| Formula | Space group | Theory | Formation energy [eV/atom] |
|---|---|---|---|
| Sc4NiGe8 | Pmm2 | r2SCAN | -0.6 |
| orthorhombic CsBaErO3 | No. 63 | r2SCAN | -2.9 |
| tetragonal MgTiPd4Zn2 | No. 123 | r2SCAN | -0.6 |
| rhombohedral Tl2BiW3O12 | No. 166 | r2SCAN | -1.9 |
| monoclinic Ho2Cr2C3 | No. 12 | r2SCAN | -0.4 |
| trigonal NaCoGaF6 | No. 163 | r2SCAN+U | -2.8 |
| TmPtGa | Pnma | r2SCAN | -1.2 |
| rhombohedral ordered SnSe0.5S0.5 | No. 166 | r2SCAN+rVV10 | -0.4 |